Calculated properties

a normal near-interface Hf-O bond in the o-Hf0.5Zr0.5O2(100) on a-Al2O3 system (0.0 Å into the amorphous Al2O3 from interface 1, total charge 0, reaction: among the atoms of Hf-O + H2, a step that breaks Hf-O and H-H and forms Zr-H, Al-H and O-H) was studied in DFT-HSE06 (remark: one path at one site in one model; not checked against measurements), where its initial-state energy, E_IS, with the lone neutral site and H2 in the gas phase as the energy zero equals 0.37 eV and its final-state energy relative to the isolated neutral site and gas-phase H2 equals 0.91 eV.

a normal Ga-O bond in the near-interface region of HfO2 on GaN(0001) (0.0 Å into the GaN from interface 1, the Ga face, (0001), of GaN against HfO2, total charge 0, reaction: among the atoms of Ga-O + H2, a step that breaks O-Hf, O-Hf, Hf-O, Hf-O, Hf-H, Hf-O, O-Hf and H-H and forms O-H, O-Hf, Hf-O, O-Hf, Hf-O, Hf-O, Hf-H and Hf-O) was studied in RPBE (remark: one path at one site in one model; may include a change elsewhere in the stack; not checked against measurements), where its initial-state energy, E_IS, with the lone neutral site and H2 in the gas phase as the energy zero equals 1.46 eV and its final-state energy relative to the isolated neutral site and gas-phase H2 equals 1.44 eV.

Within DFT-r2SCAN, an O vacancy in the interfacial region between an amorphous Al2O3 film and the ZnO(11-20) substrate (5.5 Å into the ZnO from interface 1, total charge 0, reaction: the O vacancy + H2 → 2 H on its cations) (remark: one path at one site in one model; not checked against measurements) is found to have an initial-state energy, E_IS, with the lone neutral site and H2 in the gas phase as the energy zero of 1.74 eV, a ΔE_TS vs. neutral site + H2(g) of 2.19 eV and a final-state energy relative to the isolated neutral site and gas-phase H2 of 0.68 eV.